According to r2SCAN+rVV10, the Ba-Sr-Au compound Ba<sub>7</sub>SrAu<sub>3</sub> (space group #8) has a ΔH<sub>f</sub> of -0.42 eV/atom.
At the r2SCAN level, the La-Mg-Ag compound La<sub>5</sub>MgAg<sub>4</sub> (space group #123) shows a B<sub>0</sub> of 49 GPa.
At the r2SCAN level, the Ca-Ag-Au compound Ca<sub>3</sub>Ag<sub>3</sub>Au<sub>2</sub> (space group #189) shows a Ca-site V<sub>zz</sub> of 1.87 ×10²¹ V/m², an asymmetry parameter η of the Ca EFG tensor of 0.48, an absolute value of eQV_zz/h at the calcium nucleus of 1.84 MHz, a highest NQR transition frequency for Ca of 0.385 MHz, an Ag-site V<sub>zz</sub> of 9.65 ×10²¹ V/m² and an asymmetry parameter η of the Ag EFG tensor of 0.76.
At the r2SCAN level, the Gd-Mg-Pd compound GdMgPd (space group #189) shows a Drude plasma frequency of 3.30 eV, an rms band velocity at the Fermi level of 3.70 ×10⁵ m/s, a λ × ρ<sub>0</sub> of 18.5 ×10⁻¹⁶ Ω m², a plasma frequency along the direction where it is lowest of 2.81 eV, an ω<sub>p</sub>,max of 4.12 eV and a resistivity scaling figure of merit ρλ for the best axis of 12.2 ×10⁻¹⁶ Ω m².
According to r2SCAN, sinhalite (AlMgBO<sub>4</sub>) has an effective electron mass in the b direction of 0.45 m₀, an electron mass parallel to the a-axis of 0.46 m₀ and an electron m* (∥ c) of 0.52 m₀.
At the r2SCAN level, zirconium palladium bismuth antimonide (Zr<sub>3</sub>Pd<sub>4</sub>Bi<sub>2</sub>Sb<sub>2</sub>) (space group #121) shows a C<sub>11</sub> of 152 GPa, a C<sub>12</sub> of 84.1 GPa, a C<sub>13</sub> of 80.7 GPa, a C<sub>33</sub> of 149 GPa, a C<sub>44</sub> of 46.1 GPa and a C<sub>66</sub> of 53.3 GPa.
According to r2SCAN+rVV10, GeTe<sub>3</sub> (space group #25) has a density of states at the Fermi level with spin-orbit coupling of 0.35 per eV per atom.
At the r2SCAN level, the Zr-Co-Sn compound ZrCo<sub>4</sub>Sn (space group #216) shows a ΔH<sub>f</sub> of -0.16 eV/atom.